Calculated properties

1. Dy4RhIn (#216): r²SCAN interband imaginary permittivity ε″ at 3 eV 13, interband imaginary permittivity ε″ at 5 eV 7.4
2. FeCmTeO6 (#163): r2SCAN+U calculated Eg^dir 2.39 eV, calculated SOC-corrected band gap 1.97 eV
3. Eu3UO6 (R-3): r²SCAN site-projected magnetic moment of Eu 6.43 μB
4. Cs2NaAlH6 (#166): r²SCAN Bader partial charge averaged over Cs sites 0.77 e, Bader partial charge averaged over Na sites 0.84 e, Bader partial charge averaged over Al sites 2.33 e, Bader partial charge averaged over H sites -0.78 e
5. C18H26N2O10P2 (#2): HSE06 calculated Eg^dir 4.69 eV, calculated SOC-corrected band gap 4.66 eV
6. Hg3PaSe2Br6 (#12): r2SCAN+rVV10 EFG tensor eigenvalue Vzz for Se -30.9 ×10²¹ V/m², quadrupole asymmetry parameter for selenium 0.01
7. BaCuAuGe2 (I-4m2): r²SCAN real part of the dielectric function at 633 nm 5.1, imaginary part of the dielectric constant at a wavelength of 633 nm 14
8. Ti4SnSbN2 (#187): r²SCAN 3d orbital population per Ti atom (occupied states) 2.8, mean energy of the filled titanium 3d states measured from the Fermi level -2.52 eV, 5s orbital population per Sn atom (occupied states) 1.5, mean energy of the filled tin 5s states measured from the Fermi level -7.80 eV, 5p orbital population per Sn atom (occupied states) 2.9, mean energy of the filled tin 5p states measured from the Fermi level -3.50 eV
9. Cu3GeO4 (I-42m): r2SCAN+U EFG tensor eigenvalue Vzz for Ge 2.18 ×10²¹ V/m², quadrupole asymmetry parameter for germanium 0.00, magnitude of CQ(Ge) 10.4 MHz, highest NQR transition frequency for Ge 1.73 MHz, EFG tensor eigenvalue Vzz for O 6.69 ×10²¹ V/m², quadrupole asymmetry parameter for oxygen 0.65
10. C16H16S2 (#14): r2SCAN+rVV10 shifted to the HSE06 gap refractive index at 589 nm in a direction 19° from the a axis 1.77, index of refraction for b-polarized light (589 nm) 1.92, refractive index at 589 nm at 18° to the c axis 2.03
11. K2Dy2NpSe6 (#12): r2SCAN+rVV10 density of states effective mass for electrons 6.4 m0, conduction-band effective DOS at room temperature 4e+20 cm^-3, E(next same-spin CB) − E(lowest CB) 0.00 eV, hole effective mass mp* 6.1 m0, hole density-of-states effective mass 8.9 m0, effective density of states in the valence band at room temperature 6.7e+20 cm^-3
12. VSn4 (#229): r²SCAN EFG tensor eigenvalue Vzz for V 0.02 ×10²¹ V/m², EFG tensor eigenvalue Vzz for Sn -22.4 ×10²¹ V/m², quadrupole asymmetry parameter for tin 0.00
13. Pb2PoS (#166): r2SCAN+rVV10 formation energy -0.46 eV atom⁻¹
14. MgPd5Se (P4/mmm): r²SCAN real part of the dielectric function at 633 nm -10, imaginary part of the dielectric constant at a wavelength of 633 nm 19
15. Mg3NiRh2In3 (#189): r²SCAN formation energy -0.34 eV atom⁻¹
16. CaSnTe2 (P4/mmm): r2SCAN+rVV10 bulk modulus B 44 GPa
17. BaMn2Ga9 (#191): r²SCAN worst-axis ρ0λ 28.0 ×10⁻¹⁶ Ω m²
18. Pd12Al3Sb (#123): r²SCAN nearest-neighbour Pd–Al distance 2.70 Å, smallest palladium–palladium separation d_min 2.73 Å, nearest-neighbour Pd–Sb distance 2.77 Å
19. BaRuSnP (#129): r2SCAN+rVV10 worst-axis ρ0λ 110 ×10⁻¹⁶ Ω m²
20. La3MnC3 (Cmcm): r²SCAN N(EF) 0.44 per eV per atom
21. Dy6CrSi2S14 (P1): HSE06 (remark: 4f levels left out) calculated Eg^dir 1.78 eV
22. Nb5Mo4Rh (#123): r²SCAN mean Nb Bader volume 14.8 Å3, mean Mo Bader volume 18.2 Å3, mean Rh Bader volume 19.3 Å3
23. Sr2Pt4Sn3Ge (P-4m2): r²SCAN ρ 10.2 g/cm^3
24. Mg3HfIr4 (#123): r²SCAN worst-axis ρ0λ 11.3 ×10⁻¹⁶ Ω m²
25. NiIr (#187): r²SCAN real part of the dielectric function at 633 nm -8.8, imaginary part of the dielectric constant at a wavelength of 633 nm 35
26. LiSrLa3MnO8 (#38): r2SCAN+U density of states effective mass for electrons 4.2 m0, conduction-band effective DOS at room temperature 2.2e+20 cm^-3, E(next same-spin CB) − E(lowest CB) 0.76 eV, hole effective mass mp* 3.0 m0, hole density-of-states effective mass 3.0 m0, effective density of states in the valence band at room temperature 1.3e+20 cm^-3
27. bodieite (Bi2(SO4)(TeO3)2): HSE06 calculated Eg^dir 5.03 eV, calculated SOC-corrected band gap 4.53 eV, calculated Eg^dir (with SOC) 4.59 eV
28. SrS3O10 (#14): HSE06 calculated Eg^dir 7.22 eV, calculated SOC-corrected band gap 7.22 eV
29. Na2MgHfTe4 (#10): HSE06 calculated band gap 0.89 eV
30. Ta2SiC (P63/mmc): r²SCAN nearest-neighbour Ta–C distance 2.20 Å, nearest-neighbour Ta–Si distance 2.64 Å
31. Eu6Mg7H26 (#12): r²SCAN 5d orbital population per Eu atom (occupied states) 1.5, band center ε_5d − E_VBM of occupied Eu states -4.70 eV, 4f orbital population per Eu atom (occupied states) 6.9, band center ε_4f − E_VBM of occupied Eu states -0.24 eV, 1s orbital population per H atom (occupied states) 1.4, band center ε_1s − E_VBM of occupied H states -4.83 eV
32. PdAg2Au8 (C2/m): r²SCAN elastic stiffness C46 -1.1 GPa